When GaZr4Se8 (R-3m) is calculated with r2SCAN+rVV10, the average volume per atom is 25.6 Å³/atom. We ran HSE06+D3 on As2Te2S (R-3m) and found that its theoretical direct gap Eg^dir is 0.84 eV, its theoretical Eg (with SOC) is 0.52 eV, its ρ is 6.14 g/cm^3 and its E_compound − E_competing phases is 18 meV atom⁻¹. When ordered Hf0.5Ti0.5W2(2 1 1) (F-43m) is calculated with GGA-PBEsol, the specific surface energy is 3.33 J m⁻². When Ho2NiSi3 (Fmmm) is calculated with r²SCAN, the incompressibility is 115 GPa. When Pu3O4Te (P4/mmm) is calculated with r²SCAN, the ρ is 10.87 g/cm^3, the E_compound − E_competing phases is -18 meV atom⁻¹, the cohesion energy is 6.10 eV/atom and the density of states at the Fermi level is 0.77 per eV per atom. We ran r2SCAN+rVV10 on CaZnGa2Ge (I-4m2) and found that its ρ is 5.43 g/cm^3, its cohesion energy is 3.15 eV/atom and its density of states at the Fermi level is 0.219 per eV per atom. When a H_i center in Mo4N3 (Imm2) is calculated with r²SCAN (remark: in a cell of 14 atoms), the binding energy of an extra hydrogen atom to the host lattice is -0.31 eV and the relaxation volume of one H interstitial is 1.6 Å3. When Zr2TiSnO8(0 0 1) (P2) is calculated with r²SCAN (remark: with the H2O split), the adsorption energy of H2O at a cation site is -1.70 eV and the adsorption energy difference (H2O minus NH3) at a metal or metalloid cation site is -0.16 eV. We ran r²SCAN on Co7Pt (Fm-3m) and found that its G is 100 GPa and its Young's modulus (Y) is 259 GPa. We ran r²SCAN on Hf4Cd2O(0 0 1) (C2/m) and found that its specific surface energy is 1.48 J m⁻². We ran r2SCANh on Zn8Ti7SnN16 (P1) and found that its formation energy is -0.97 eV/atom. When TcHg8As7P8 (P1) is calculated with r2SCAN+rVV10, the ρ is 7.25 g/cm^3, the cohesion energy is 2.50 eV/atom and the density of states at the Fermi level is 0.061 per eV per atom. When La4N3F (Cmmm) is calculated with r2SCAN+rVV10, the theoretical bandgap is 0.00 eV. When LBO (LBO) (Pna21) is calculated with r²SCAN, the electron polaron migration barrier is 0.60 eV. We ran r2SCAN+rVV10 on V5As3 (Pnma) and found that its incompressibility is 97 GPa. We ran r2SCANh on Sr4ZrSn5O16 (Cm) and found that its formation energy is -2.41 eV/atom. When α-tetraphosphorus trisulfide(1 1 2) is calculated with r2SCAN+rVV10, the specific surface energy is 0.14 J m⁻². When monoclinic SrIrO3 is calculated with r²SCAN, the magnetic moment is 0.20 μ_B/atom. We ran r2SCAN+rVV10 on TiReB (Cmcm) and found that its average volume per atom is 11.6 Å³/atom. We ran r²SCAN on ordered Hf0.25Zr0.75N(01-18) (R-3m) and found that its WF is 2.14 eV. When BaYCuSe3 (Cmcm) is calculated with HSE, the theoretical bandgap is 1.84 eV. When Dy2TeS2 (Pnma) is calculated with r²SCAN, the formation energy is -2.10 eV/atom. When tetragonal barium metatitanate is calculated with r2SCAN+rVV10, averaged at 300 K, the average effective mass of holes is 1.58 m_0. When NbVO5 (P4/nmm) is calculated with r²SCAN, the formation energy is -2.71 eV/atom. When RaPd2P4(2 1 1) (I4/mmm) is calculated with r²SCAN, the r2SCAN E_ads(H2S, molecular) is -0.48 eV. We ran r²SCAN on Zn2FeAl3O8 (R-3m) and found that its formation energy is -2.58 eV/atom. We ran r²SCAN on TmRhZn (Pnma) and found that its average volume per atom is 17.9 Å³/atom. We ran r2SCAN+rVV10 on Sb2Se2S (Pnma) and found that its G is 16 GPa and its Young's modulus (Y) is 41 GPa. We ran r2SCAN+rVV10 on Ag16Sn7MoSe16S8 (Pm) and found that its incompressibility is 48 GPa. When TaSi31 (Cm) is calculated with r²SCAN, the average volume per atom is 20.4 Å³/atom. We ran r2SCAN+rVV10 on the (33-1) surface of Mg3TeSe2 (Cc) and found that its specific surface energy is 0.57 J m⁻². We ran r2SCAN+rVV10 on half-Heusler ScRhTe and found that its ρ is 7.48 g/cm^3, its E_compound − E_competing phases is -80 meV atom⁻¹ and its cohesion energy is 5.38 eV/atom.